We ran PBEsol on Br12 Cs3 Pb4 Rb1 [#229] and found that its formation energy from the elements is -1.39 eV/atom.